* the reaction HCOOH* + Br* → HCOO* + HBr* on Mo(110) precovered with 5.3 Br per nm², 1.12 nm² cell: r2SCAN+rVV10//rev-vdW-DF2 (remark: the same calculation in rev-vdW-DF2 missed its lab check on clean surfaces' barriers; the layer rearranges into a higher form than its reference, and a lower one may exist) activation barrier from reactants adsorbed at infinite separation 1.42 eV, activation barrier for the back reaction starting from separately adsorbed products 0.31 eV, change in transition-state energy from the clean surface, with both energies relative to the gas 1.14 eV
* Zn(C2H5)* + IrF6* → Zn(C2H5)F* + IrF5* on Ir(111): rev-vdW-DF2 (remark: this method missed its lab check; a lower minimum lies just before the saddle) activation barrier from reactants adsorbed at infinite separation 0.72 eV
* formation of TaNI3* and HI* from TaNI4* and H* on the nitrogen-terminated (10-11) facet of ε-TaN: RPBE//rev-vdW-DF2 (remark: only an estimate, as no saddle converged) activation barrier from reactants adsorbed at infinite separation 2.27 eV
* reaction SiCl* + H* → HCl* + Si* on Si-terminated C49-TiSi2(021) (axes a < c < b): optB88-vdW//rev-vdW-DF2 (remark: the same calculation in rev-vdW-DF2 missed its lab check) activation barrier from reactants adsorbed at infinite separation 1.70 eV
* the reaction cyclo[C(CHC)CH(O)CHCHCHCH]* + O* → cyclo[C(CHC)CH(O)CCHCHCH]* + OH* on Ru(10-15): optB88-vdW//rev-vdW-DF2 (remark: the same calculation in rev-vdW-DF2 missed its lab check) activation barrier from reactants adsorbed at infinite separation 1.94 eV
* CH2CHCHCH2 + O → CH2CHCCH2 + OH reaction with all species adsorbed on Rh(111): rev-vdW-DF2 (remark: this method missed its lab check) activation barrier from reactants adsorbed at infinite separation 1.40 eV
* the reaction CuCl* + Al* → AlCl* + Cu* on Cu(111): optB88-vdW//rev-vdW-DF2 (remark: the same calculation in rev-vdW-DF2 missed its lab check; the saddle is only one stage's, and another may be higher; a lower minimum lies just before the saddle; DFT didn't follow the whole path; the top lies below the separated reactants or products) activation barrier from reactants adsorbed at infinite separation -0.20 eV
* reaction Ti(N(CH3)2)3Cp(NH)* + H* → Ti(N(CH3)2)2Cp(NH)* + HN(CH3)2* on N/Ti-terminated TiN(100): r2SCAN+rVV10//rev-vdW-DF2 (remark: the same calculation in rev-vdW-DF2 missed its lab check; a lower path, on which other bonds change too, may exist) activation barrier from reactants adsorbed at infinite separation 0.70 eV
* formation of NH2* and HF* from NH3* and F* on Si-terminated MoSi2(10-11) (hexagonal phase): r2SCAN+rVV10//rev-vdW-DF2 (remark: the same calculation in rev-vdW-DF2 missed its lab check) activation barrier from reactants adsorbed at infinite separation 1.36 eV
* formation of Ta(CH3CH(CH2)CH3)I4* and Al(CH3CH(CH2)CH3)2I* from TaI4* and Al(CH3CH(CH2)CH3)3I* on the Al-terminated (110) facet of Al3Ta: rev-vdW-DF2 (remark: this method missed its lab check; a lower path, on which other bonds change too, may exist; further bonds break past the saddle) activation barrier from reactants adsorbed at infinite separation 2.40 eV
* surface reaction Al(CH3)3* + NiCl2* ⟶ Al(CH3)3Cl* + NiCl* on the Al/Ni-terminated NiAl(110) slab: RPBE//rev-vdW-DF2 (remark: close to its periodic image, so may depend on the cell's size; a lower path, on which other bonds change too, may exist; only an estimate, as no saddle converged; further bonds break past the saddle) activation barrier from reactants adsorbed at infinite separation 1.21 eV
* AlBr + H → Al + HBr (all species adsorbed on Al-terminated Al3Ti(110)): r2SCAN+rVV10//rev-vdW-DF2 (remark: the same calculation in rev-vdW-DF2 missed its lab check; only an estimate, as no saddle converged) activation barrier from reactants adsorbed at infinite separation 2.02 eV
* reaction W(Cp)* + H* → W* + CpH* on W(110): RPBE//rev-vdW-DF2 (remark: the saddle is only one stage's, and another may be higher; DFT didn't follow the whole path) activation barrier from reactants adsorbed at infinite separation 2.24 eV
* TiCpCl3 dechlorination (TiCpCl3* + AlCl3* → TiCpCl2* + AlCl4*) on the Al termination of γ-TiAl(110): rev-vdW-DF2 (remark: this method missed its lab check; DFT didn't follow the whole path; further bonds break past the saddle) activation barrier from reactants adsorbed at infinite separation 0.18 eV
* reaction 2 NH2* → NH3* + NH* on Hf/N-terminated HfN(100): r2SCAN+rVV10//rev-vdW-DF2 (remark: the same calculation in rev-vdW-DF2 missed its lab check; the program warned about an electronic state; the top lies below the separated reactants or products) activation barrier from reactants adsorbed at infinite separation 0.78 eV